According to PET-OMAD-S (machine-learned potential), LaV2Si2C (P4/mmm) has a heat of formation of -0.63 eV/atom.